Calculated properties

Within DFT-HSE06, Ca2Sc3InO8 in Cm is found to have a ΔE_mix vs. Cmcm CaSc2O4 and Cmcm CaIn2O4 of 7.858 meV/atom.